compound  space group  system  method  result
tetragonal Hf-Ti-Ag-Cu compound HfTiAgCu  P4mm  -  PBEsol  average DOS within approximately ±0.2 eV of the Fermi level 0.573 states/eV per atom; mean Fermi velocity ⟨vF⟩ 4.122 10⁵ m/s; arithmetic mean of the Voigt and Reuss shear moduli 62.65 GPa; isotropic Young's modulus in the Voigt–Reuss–Hill (VRH) scheme 163.1 GPa; elastic tensor component C11 187.1 GPa; elastic tensor component C12 108.8 GPa
In2Al2NSb3  Pmm2  -  HSE06  volume 26 Å3/atom
tetragonal NbFr2OF5  I4mm  [100] axis strained by -4.5%, remaining dimensions unchanged  r2SCAN+rVV10  E(ε) − E(0) 4.054 meV atom⁻¹; applied uniaxial stress (σ > 0 for tension) -1.458 GPa
tetragonal Y-Ta-Ga compound YTaGa  P4/nmm  in the ScTaGa lattice  TM  calculated energy gap 0.0 eV